- elementary step CC(O)CO* + * → CC(C)O* + O* on Ir(100): optB88-vdW//rev-vdW-DF2 (remark: the same calculation in rev-vdW-DF2 missed its lab check) activation energy from the adsorbed reactant 1.20 eV